With r2SCAN molecular dynamics, we obtain for the recoil ejection of SiH2 from the surface of H-terminated Si(110) with an additional 1.6 H per nm² (1.25 nm² cell, 0 K, one simulation of a 6.839 eV kick along the outward normal to the whole SiH2 unit, which is anchored by 2 Si-Si bonds and whose Si sits 1.30 Å below the top atom) a mag. moment on the SiH2 (atomic spheres, 8.22 fs) of 0.00 μ_B, a mag. moment on the SiH2 (atomic spheres, 17.37 fs) of 0.00 μ_B, a mag. moment on the SiH2 (atomic spheres, 28.11 fs) of 0.00 μ_B, a mag. moment on the SiH2 (atomic spheres, 42.12 fs) of 0.00 μ_B and a mag. moment on the SiH2 (atomic spheres, 65.56 fs) of 0.00 μ_B.